We ran r2SCAN on H_i in low-density a-InGaZnO$_4$ (ρ = 4.75 g/cm³) (two H–In bonds (1.88 Å, 2.05 Å), first O neighbour of H at 2.49 Å, defect in the -1 charge state) (remark: a learned potential made the glass; this method's wavenumbers just missed their lab check) and found that its highest hydrogen mode frequency, harmonic is 1418 1/cm and its net Bader charge of H is -0.48 e.